PET-OMAD-S (machine-learned potential) run on stannite Cu2CdGeSe4, -0.75% biaxial strain in the (110) plane finished: E_strained − E_unstrained = 0.817 meV atom⁻¹, mean in-plane stress (negative in compression) = -0.785 GPa
PBEsol run on GaTe, sheet, +0.75% biaxial strain in its plane finished: E_strained − E_unstrained = 0.738 meV atom⁻¹, average in-plane stress (tensile positive) = 0.553 N/m
GFN1-xTB (tight binding) run on Pt1 S2 [P-3m1, trigonal], -0.8% uniaxial strain along [1-100] finished: E_strained − E_unstrained = -184.1 meV atom⁻¹, σ (uniaxial, tension positive) = -4.025 GPa
Tersoff (force field) run on GeSi2 [P-3m1], +2% biaxial strain in the (0001) plane, other dimensions held finished: E_strained − E_unstrained = 11.27 meV atom⁻¹, mean in-plane stress (negative in compression) = 4.147 GPa
GFN1-xTB (tight binding) run on cubic Si3N4, +0.8% biaxial strain in the (001) plane finished: E_strained − E_unstrained = 1.830 meV atom⁻¹, mean in-plane stress (negative in compression) = 4.009 GPa
Tersoff (force field) run on Ga1 N1, +1.5% biaxial strain in the (0001) plane finished: E_strained − E_unstrained = 6.603 meV atom⁻¹, mean in-plane stress (negative in compression) = 6.091 GPa
GFN1-xTB (tight binding) run on As4 In6 N1 P1 [Pmm2, orthorhombic], +2.4% biaxial strain in the (001) plane, other dimensions held finished: E_strained − E_unstrained = 10.59 meV atom⁻¹, mean in-plane stress (negative in compression) = 2.658 GPa
rev-vdW-DF2 run on ordered PbS0.125Se0.875 [Amm2, orthorhombic], -1% uniaxial strain along [100] (remark: doubtful) finished: E_strained − E_unstrained = 1.265 meV atom⁻¹
LDA run on Sb2 Sn2 Te5 [R3m, rhombohedral], +1% biaxial strain in the (0001) plane finished: E_strained − E_unstrained = 1.428 meV atom⁻¹, mean in-plane stress (negative in compression) = 0.700 GPa
MACE-MPA-0 (machine-learned potential) run on cuprite (Cu2O), +1.5% uniaxial strain along [110] finished: E_strained − E_unstrained = 0.208 meV atom⁻¹, σ (uniaxial, tension positive) = 0.338 GPa
MACE-MPA-0 (machine-learned potential) run on Bi1 Fe2 O6 Ti1 [R3, rhombohedral], -2% biaxial strain in the (0001) plane finished: E_strained − E_unstrained = 5.628 meV atom⁻¹, mean in-plane stress (negative in compression) = -3.611 GPa
CHGNet 0.3.0+D3(BJ) (machine-learned potential) run on O24 V1 Zr11 [Pmm2, orthorhombic], +3% biaxial strain in the (001) plane, other dimensions held finished: E_strained − E_unstrained = 29.57 meV atom⁻¹, mean in-plane stress (negative in compression) = 13.13 GPa
MACE-MPA-0 (machine-learned potential) run on C2 Si1 Ta1 Ti2 [P63mc, hexagonal], +2.25% biaxial strain in the (0001) plane finished: E_strained − E_unstrained = 13.91 meV atom⁻¹, mean in-plane stress (negative in compression) = 7.786 GPa
PET-OMat-S (machine-learned potential) run on ordered MgSn0.5Ge0.5O3 [R3, rhombohedral], +2.25% shear strain between [1-100] and [0001] finished: E_strained − E_unstrained = 1.145 meV atom⁻¹, τ = 1.482 GPa
PET-MAD-S 1.6 (machine-learned potential) run on ordered Ba0.5Sr0.5TiO3 [Fm-3m, cubic], +2% biaxial strain in the (111) plane finished: E_strained − E_unstrained = 11.10 meV atom⁻¹, mean in-plane stress (negative in compression) = 7.002 GPa
PBEsol run on ordered Hg0.5Zn0.5S [P3m1, trigonal], +3% uniaxial strain along [11-20], other dimensions held finished: E_strained − E_unstrained = 5.182 meV atom⁻¹, σ (uniaxial, tension positive) = 2.588 GPa
SevenNet-l3i5 (machine-learned potential) run on N6 Ti5 Zr1 [C2/m, monoclinic], -1% biaxial strain in the (001) plane finished: E_strained − E_unstrained = 3.112 meV atom⁻¹, mean in-plane stress (negative in compression) = -5.006 GPa
PBE+D3(BJ) run on Cd1 P1 Te3 [C2/m, monoclinic], +1.2% biaxial strain in the (001) plane finished: E_strained − E_unstrained = 1.854 meV atom⁻¹, mean in-plane stress (negative in compression) = 0.874 GPa
PET-MAD-S 1.6 (machine-learned potential) run on Al1 As1 Ga1 N1 [Pmm2, orthorhombic], +3.6% shear strain between [001] and [100] finished: E_strained − E_unstrained = 5.148 meV atom⁻¹, τ = 2.837 GPa
PBEsol run on Cu1 In1 Se2 [P-4m2, tetragonal], -2% biaxial strain in the (001) plane finished: E_strained − E_unstrained = 4.153 meV atom⁻¹, mean in-plane stress (negative in compression) = -1.367 GPa
PET-OMat-S (machine-learned potential) run on ordered Hf0.5Zr0.5O2 [Cmmm, orthorhombic], +3% biaxial strain in the (001) plane, other dimensions held finished: E_strained − E_unstrained = 28.15 meV atom⁻¹, mean in-plane stress (negative in compression) = 10.74 GPa
PET-OMAD-S (machine-learned potential) run on ordered Mg0.2Hg0.6Zn0.2Te [Imm2, orthorhombic], +0.75% biaxial strain in the (100) plane finished: E_strained − E_unstrained = 0.743 meV atom⁻¹, mean in-plane stress (negative in compression) = 0.480 GPa
SevenNet-l3i5 (machine-learned potential) run on ordered Sn0.25Ge0.25Si0.5O2 [C2, monoclinic], +2% uniaxial strain along [100], other dimensions held finished: E_strained − E_unstrained = 0.630 meV atom⁻¹, σ (uniaxial, tension positive) = 0.625 GPa
PET-MAD-S 1.6 (machine-learned potential) run on spinel CdIn2O4, +1.5% biaxial strain in the (001) plane, other dimensions held finished: E_strained − E_unstrained = 5.500 meV atom⁻¹, mean in-plane stress (negative in compression) = 4.218 GPa